We ran r2SCAN on Hf2Co3Ru (#166) and found that its mean spins with what they induce (Co) is 1.39 μB.

When NiInGaO4 (#74) is calculated with r2SCAN+U, the mean spins with what they induce (Ni) is 2 μB.

We ran r2SCAN+U on Sr2LaMoO6 (#14) and found that its mean spins with what they induce (Mo) is 1 μB.

We ran r2SCAN+rVV10 on CsNaTcO4 (#82) and found that its mean spins with what they induce (Tc) is 1 μB.